Computed values

With rev-vdW-DF2, we obtain for the sublimation Ir2(cod)2Cl2(s) → Ir2(cod)2Cl2(g) (molecular crystal, space group Pbca, 8 formula units per primitive cell) (remark: this method missed its lab check on differences between like compounds; this functional's sublimation energies depend on the pseudopotentials) a static sublimation energy without vibrational contributions of 136.7 kJ mol⁻¹, a latent heat of sublimation at 298 K, estimated by subtracting 2RT from the static energy of 131.8 kJ mol⁻¹, an energy required to separate the crystal into isolated molecules frozen at their crystal geometry of 139.2 kJ mol⁻¹ and a negative of the monomer deformation energy in the crystal (−E_def) of -2.5 kJ mol⁻¹. Calculations on the sublimation Fe2(iPr-amd)4(s) → Fe2(iPr-amd)4(g) (molecular solid, space group: C2/c, formula units per primitive cell: 2) with rev-vdW-DF2 (remark: this method missed its lab check on differences between like compounds; this functional's sublimation energies depend on the pseudopotentials) yield a static sublimation energy without vibrational contributions of 175.6 kJ mol⁻¹, a latent heat of sublimation at 298 K, estimated by subtracting 2RT from the static energy of 170.6 kJ mol⁻¹, an energy required to separate the crystal into isolated molecules frozen at their crystal geometry of 178.9 kJ mol⁻¹ and a negative of the monomer deformation energy in the crystal (−E_def) of -3.3 kJ mol⁻¹. Calculations on solid Gd(bipy)(C6H9O2)3 (C6H9O2 has SMILES CCC(=O)C=C(C)[O-]) (molecular crystal, space group P21/c, 4 formula units per primitive cell, hypothetical packing copied from the Er analogue) with PBE0-D4//rev-vdW-DF2 (remark: the same calculation in rev-vdW-DF2 missed its lab check on differences between like compounds) yield a static sublimation energy without vibrational contributions of 195.7 kJ mol⁻¹, a latent heat of sublimation at 298 K, estimated by subtracting 2RT from the static energy of 190.8 kJ mol⁻¹ and a van der Waals (D4) contribution to the static-lattice sublimation energy of 194.4 kJ mol⁻¹. With r2SCAN-D4//rev-vdW-DF2, we obtain for solid Fe(C5H4F)2 (C5H4F has SMILES Fc1cc[cH-]c1) (molecular solid, space group: P21/c, formula units per primitive cell: 4) (remark: the same calculation in rev-vdW-DF2 missed its lab check on differences between like compounds) a static sublimation energy without vibrational contributions of 83.6 kJ mol⁻¹, a sublimation enthalpy ΔH_sub at 298 K of 77.7 kJ mol⁻¹ and a van der Waals (D4) contribution to the static-lattice sublimation energy of 47.4 kJ mol⁻¹. Calculations on solid Hg(C9H18NS2)2 (C9H18NS2 has SMILES CC(C)CN(CC(C)C)C(=S)[S-]) (molecular solid, space group: C2/c, formula units per primitive cell: 4) with rev-vdW-DF2 (remark: this method missed its lab check on differences between like compounds; this functional's sublimation energies depend on the pseudopotentials) yield a static sublimation energy without vibrational contributions of 178.9 kJ mol⁻¹, a latent heat of sublimation at 298 K, estimated by subtracting 2RT from the static energy of 174.0 kJ mol⁻¹, an energy required to separate the crystal into isolated molecules frozen at their crystal geometry of 188.4 kJ mol⁻¹ and a negative of the monomer deformation energy in the crystal (−E_def) of -9.4 kJ mol⁻¹. Calculations on solid Os(cod)(C7H5F3) (C7H5F3 has SMILES FC(F)(F)c1ccccc1) (molecular crystal, space group P212121, Z = 4 per primitive cell, hypothetical packing taken from the Ru analogue) with r2SCAN+rVV10//rev-vdW-DF2 (remark: the same calculation in rev-vdW-DF2 missed its lab check on differences between like compounds) yield a static sublimation energy without vibrational contributions of 120.7 kJ mol⁻¹ and a latent heat of sublimation at 298 K, estimated by subtracting 2RT from the static energy of 115.7 kJ mol⁻¹. With r2SCAN-D4//rev-vdW-DF2, we obtain for solid Ru(C9H15N2Si)2(cod) (C9H15N2Si has SMILES Cc1cc[n-]c(=N[Si](C)(C)C)c1) (molecular crystal, space group C2/c, 4 formula units per primitive cell) (remark: the same calculation in rev-vdW-DF2 missed its lab check on differences between like compounds) a static sublimation energy without vibrational contributions of 148.5 kJ mol⁻¹, a latent heat of sublimation at 298 K, estimated by subtracting 2RT from the static energy of 143.6 kJ mol⁻¹ and a van der Waals (D4) contribution to the static-lattice sublimation energy of 110.8 kJ mol⁻¹. With rev-vdW-DF2, we obtain for solid Cr(C5H5)(CO)3H (molecular crystal, space group P21/c, 4 formula units per primitive cell) (remark: this method missed its lab check on differences between like compounds; this functional's sublimation energies depend on the pseudopotentials) a static sublimation energy without vibrational contributions of 83.8 kJ mol⁻¹, a sublimation enthalpy ΔH_sub at 298 K of 79.3 kJ mol⁻¹, an energy required to separate the crystal into isolated molecules frozen at their crystal geometry of 86.2 kJ mol⁻¹ and a negative of the monomer deformation energy in the crystal (−E_def) of -2.4 kJ mol⁻¹. Calculations on the sublimation 1/2 Zr2(C6H15NSi)2(NMe2)4(s) → ZrC10H27N3Si(g) (C6H15NSi has SMILES CC[Si]([N-2])(CC)CC) (molecular crystal, P21/c symmetry, primitive-cell Z = 2, hypothetical structure with the Ti analogue as template) with PBE0-D4//rev-vdW-DF2 (remark: the same calculation in rev-vdW-DF2 missed its lab check on differences between like compounds) yield a static sublimation energy without vibrational contributions of 303.1 kJ mol⁻¹ and a sublimation enthalpy ΔH_sub at 298 K of 300.7 kJ mol⁻¹. With rev-vdW-DF2, we obtain for solid Ce(dmap)4 (crystal type: molecular, space group: P6122, formula units per primitive cell: 6) (remark: this method missed its lab check on differences between like compounds; this functional's sublimation energies depend on the pseudopotentials) a static sublimation energy without vibrational contributions of 132.5 kJ mol⁻¹, a latent heat of sublimation at 298 K, estimated by subtracting 2RT from the static energy of 127.6 kJ mol⁻¹, an energy required to separate the crystal into isolated molecules frozen at their crystal geometry of 134.9 kJ mol⁻¹ and a negative of the monomer deformation energy in the crystal (−E_def) of -2.4 kJ mol⁻¹. With rev-vdW-DF2, we obtain for solid Fe(C10H16N)2 (C10H16N has SMILES CC(C)(C)NCc1ccc[cH-]1) (crystal type: molecular, space group: P21, formula units per primitive cell: 2) (remark: this method missed its lab check on differences between like compounds; this functional's sublimation energies depend on the pseudopotentials) a static sublimation energy without vibrational contributions of 135.6 kJ mol⁻¹, a latent heat of sublimation at 298 K, estimated by subtracting 2RT from the static energy of 130.7 kJ mol⁻¹, an energy required to separate the crystal into isolated molecules frozen at their crystal geometry of 142.2 kJ mol⁻¹ and a negative of the monomer deformation energy in the crystal (−E_def) of -6.6 kJ mol⁻¹. Calculations on solid Tb(thd)3(C7H10N2) (C7H10N2 has SMILES CN(C)c1ccncc1) (molecular crystal, space group P21, 2 formula units per primitive cell) with r2SCAN-D4//rev-vdW-DF2 (remark: the same calculation in rev-vdW-DF2 missed its lab check on differences between like compounds) yield a static sublimation energy without vibrational contributions of 187.8 kJ mol⁻¹, a latent heat of sublimation at 298 K, estimated by subtracting 2RT from the static energy of 182.8 kJ mol⁻¹ and a van der Waals (D4) contribution to the static-lattice sublimation energy of 142.3 kJ mol⁻¹.